Calculations on a (1 1 0)-oriented surface of MgHN [Ama2] (slab thickness = 5.3 Å) with mBEEF yield an electron affinity of 2.6 eV.
Calculations on a (11-20)-oriented surface of CdHgZn₃Te₅ (cadmium mercury zinc telluride) [R3m] (slab thickness = 6.6 Å) with r2SCAN+D4 yield an electron affinity of 3.6 eV.
With HSE06, we obtain for a (0 0 1)-oriented surface of BeP₂ (beryllium phosphide) [P4₁2₁2] (slab thickness = 8.5 Å) an electron affinity of 3.9 eV.
Calculations on a (11-20)-oriented surface of MgCdZn₂Te₄ (magnesium cadmium zinc telluride) [R3m] (slab thickness = 6.6 Å) with HSE06 yield an electron affinity of 3.3 eV.
Calculations on the (11-20) surface of InAsF6 [R-3] (3.8 Å film) with r2SCAN+SOC yield an electron affinity of 3.3 eV.
Calculations on the (100) surface of SnGe3 [C2] (16.7 Å film, hydrogen-capped) with HISS (remark: doubtful: this k-mesh is coarse for a metal) yield an electron affinity of 3.6 eV.
With TASK, we obtain for the (001) surface of FeSeS [P213] (8.3 Å film) an electron affinity of 3.8 eV.
Calculations on the (100) surface of Cs2RuO2Cl4 [I4/mmm] (7.2 Å film) with PBEsol yield an electron affinity of 4.9 eV.
Calculations on neutral V_S (site 1 of 2) in a sheet of Sb₂SSeTe (periodic cell with 20 atoms) with HSEsol yield an electron affinity of 4.3 eV.
With r2SCAN, we obtain for a (11-20)-oriented surface of InAl₄N₂P₃ [R3m] (slab thickness = 5.5 Å) an electron affinity of 4.4 eV.
Calculations on a (1 1 0)-oriented surface of HfMoO₄ (hafnium molybdenum oxide) [I4₁/amd] (slab thickness = 3.5 Å) with PBEsol yield an electron affinity of 3.3 eV.
Calculations on a (11-20)-oriented surface of BaAlSnH (barium aluminum tin hydride) [P3m1] (slab thickness = 11.4 Å) with mTASK yield an electron affinity of 2.3 eV.
Calculations on the (110) surface of Mg2ZnS2Se [Cmc21] (18.0 Å film) with LDA yield an electron affinity of 3.7 eV.
Calculations on a (11-20)-oriented surface of BaCaS₂ (barium calcium sulfide) [P6₃/mmc] (slab thickness = 10.4 Å) with HSE06 yield an electron affinity of 1.5 eV.
Calculations on the (010) surface of Ta3O7F [Cmmm] (5.3 Å film) with r2SCAN yield an electron affinity of 3.3 eV.
With PBEsol, we obtain for a (0 1 0)-oriented surface of In₄NP₂As [Cm] (slab thickness = 8.0 Å) an electron affinity of 4.4 eV.